The reaction GeCl2(g) → GeCl2* (addition to dangling bonds; the Ge atom bridges the two sites) at two neighbouring rebonded atoms at a step's foot (bare Si and bare Si) on rebonded SB steps on clean Si(001)-(2×1) (4.73 nm² slab cell) was studied in r2SCAN+rVV10 (remark: a structure isn't fully relaxed; the steps were kept buckled, though a level form with spins is lower in some methods), where its length of the shorter of the two newly formed Ge–Si bonds in the product equals 2.48 Å and its r(Ge-Si) of the longer of the two newly formed bonds in the final state equals 2.49 Å.